Computed values

DFT-r2SCAN run on PtPdIn (space group C2/m, no. 12) finished: enthalpy of formation = -0.53 eV per atom
HSE06+D3 run on HfPt2S3Se3 (space group Cm, no. 8), two-dimensional crystal, 3-layer-thick film finished: theoretical minimum vertical band gap = 1.329 eV
HSE12s run on ZrS (space group P4/nmm), Mg substituting for Zr, 25% Mg finished: N(E) within ~0.4 eV of E_F = 0.215 states/eV per atom
Stillinger-Weber (force field) run on Hg3SSe2 (space group Cmc2_1, no. 36) finished: bulk modulus B_0 = 57 GPa
DFT-r2SCAN run on Ra2CaSeO6 (space group Fm-3m, no. 225), neutral radium vacancy defect, 40-atom host supercell finished: average outward relaxation of the first-neighbor shell around the defect = 0.067 Å, maximum atomic displacement in the host lattice = 0.153 Å
DFT-HSE06 run on TiS (space group P6_3/mmc, no. 194), titanium-site copper, 1 in every 18 substituted (remark: doubtful: it includes the strain energy of another functional's geometry) finished: energy of substitution = 2.81 eV
DFT-HSE06 run on Ag2Cr2SiS6 (space group C2/m, no. 12), sulfur-site iodine (3-fold site), 1 in every 18 substituted (remark: not the ground state) finished: theoretical largest energy gap near the Fermi level = 1.527 eV, theoretical occupied-unoccupied gap = 0.000 eV, total spin moment m_s of the cell = 17 μB, maximum site-projected spin moment = 2.978 μB
DFT-HSE06 run on ordered Hf0.5Ti0.5TaGe (space group I4mm, no. 107) finished: N(E) within ~0.2 eV of E_F = 0.354 states/eV per atom
DFT-HSE06 run on La3PdCu3 (space group Imm2, no. 44), neutral copper vacancy defect (next to 2 Cu), 35-atom host supercell finished: N(E) within ~0.4 eV of E_F = 0.699 states/eV per atom
DFT-HSE06 run on Fe4Pt4Pd2Mn5Ni (space group P2/m, no. 10) (remark: not the ground state) finished: theoretical E_gap = 0.00 eV
DFT-r2SCAN run on CaCuAs (space group P-6m2, no. 187), (11-20) surface, slab thickness = 6.1 Å finished: workfunction = 3.70 eV
DFT-PBEsol run on SrCoRuGe2 (space group I-4m2, no. 119), (100) surface, slab thickness = 4.1 Å (remark: doubtful: this method may have relaxed the cell to another structure than the given one) finished: γ_surf = 1.55 J/m²